First-principles data

compound & symmetry & theory & result \\
\hline
AgSbOS & #4 & DFT-r2SCAN & distance to the next valence band 0.00 eV \\
Y3Rh2AgIn3 & #189 & DFT-r2SCAN & mean Bader charge (Y) 1.66 e; mean Bader charge (Rh) -1.62 e; mean Bader charge (Ag) -0.91 e; mean Bader charge (In) -0.28 e \\
Pd5Au2Ga & #139 & DFT-r2SCAN & interband ε2 (3 eV) 11; interband ε2 (5 eV) 5.2 \\
CrMnIrSi & F-43m & DFT-r2SCAN & sizes of spin moments (with spin-orbit coupling, Cr) 1.81 μB; sizes of spin moments (with spin-orbit coupling, Mn) 3.48 μB; sizes of spin moments (with spin-orbit coupling, Ir) 0.26 μB; net spin moment (with spin-orbit coupling) 1.98 μB per formula unit \\